Computed values

## polar o-phase (Pca21) Hf0.5Zr0.5O2 (101) film with 8 layers of metal ions and vacuum on both sides, polar axis c, Hf and Zr in alternate planes, 1×2 cell, with 1 × (O²⁻ added on the positive face and O²⁻ taken off on the negative face) per 74 Å² cell
r2SCAN+rVV10 results
remark: not checked against measurements
surface stress component parallel to the 5.04 Å lattice vector (positive = tensile): -1.37 N/m
surface stress σs perpendicular to the 5.04 Å cell vector (negative if compressive): 4.03 N/m
abs. shear surface stress (along the 5.04 Å cell axis): 0.57 N/m